With DFT (LDA), we obtain for Co₃Pd (P6̄m2) a density of states within about 0.2 eV of the Fermi level of 1.026 states/eV per atom, a mean Fermi velocity of 2.961 10⁵ m/s, a spin polarisation near the Fermi level of -64.37 % and a largest spin moment on one atom of 1.661 μB.
With PBE+U, we obtain for CaGd₂OS₃ (Pnma) a formation energy of -2.65 eV per atom.
With DFT-PBEsol, we obtain for Ba₂SnTiO₆ (P4/mmm) a density of 6.713 g/cm³, a mean distance to the nearest neighbour of 2.160 Å, a lattice constant a of 4.056 Å, a lattice constant c of 8.076 Å and a mean distance from the Ba site to its first shell of neighbours of 2.856 Å.
With DFT-PBEsol, we obtain for Hf₂SiGe₃N₈ (Cm) a volume of 10.9 Å³ per atom.
Calculations on BiSbSe₄ (Cmmm) with MACE-MPA-0 (machine-learned potential) yield a formation energy of -0.02 eV per atom.
With PET-MAD-S 1.6 (machine-learned potential), we obtain for Ti₃AlGe (Pm3̄m) a bulk modulus of 93 GPa.
With MACE-MPA-0 (machine-learned potential), we obtain for In₂Ga₂AlN₅ (Imm2) a bulk modulus of 143 GPa.
Calculations on Hg₂Cd₂SeSTe₂ (Pmm2) with B3LYP yield a calculated band gap of 0.95 eV.
With DFT (r2SCAN), we obtain for CuAu-type GaInAs₂ ((001) in-plane biaxial strain of +1%, no out-of-plane cell relaxation) an energy relative to the unstrained cell of 2.109 meV/atom and a mean in-plane stress, positive in tension of 1.377 GPa.
With DFT-PBE, we obtain for Cu₄Sn₄AsP₃ (P4̄3m) a volume of 21.4 Å³ per atom.
With DFT-PBE, we obtain for Sr₂ScTaO₆ (P4/mmm) (remark: doubtful) an electron effective mass of 0.45 electron masses.
With DFT (LDA), we obtain for CuPt-ordered InAlP₂ (R3m) a hole mass (harmonic mean over directions) of 0.242 m_e.